Computed values

Formula, Space group, System, Method, Enthalpy relative to the P31 phase [meV/atom]
C2H5NO2, P21, at 4 GPa, rVV10, -1.88